Calculations on SiTeS (P-1) (temperature: 600, bands: hse06, carriers: electrons, doping: 19) with AMSET without the carriers' screening of phonons (r2SCAN's bands fitted to HSE06's, with spin-orbit coupling) yield a Seebeck coefficient with 10¹⁹ electrons per cm³ at 600 K by AMSET of -465 μV/K, a peak power factor with electrons at 600 K by AMSET of 11.4 μW/(cm K²), a peak power factor with electrons at 600 K by AMSET along the best axis of 20.2 μW/(cm K²), a ratio of the best axis's peak power factor with electrons at 600 K by AMSET to the worst axis's at that doping of 29.4 and a peak figure of merit with electrons at 600 K for an assumed lattice of 0.54.